First-principles data

theta-Al2O3 (C2/m), H_i–Mg_Al, -1 charge state, spin-1/2, at the Al site with 6 O neighbors at an average distance of 1.93 Å, near-C1 symmetry; HSE06 (remark: this charge is never the stable one); net spin on all the Al atoms: 0.10 electrons; net spin on all the H atoms: 0.50 electrons; net spin on all the Mg atoms: 0.00 electrons; net spin on all the O atoms: 0.41 electrons
AlN, Zr_Al–Sc_Al, q = 0, S = 1/2, approximately C1 symmetry; r²SCAN on HSE06 geometries; net spin on all the Al atoms: 0.14 electrons; net spin on all the N atoms: 0.26 electrons; net spin on all the Sc atoms: 0.29 electrons; net spin on all the Zr atoms: 0.31 electrons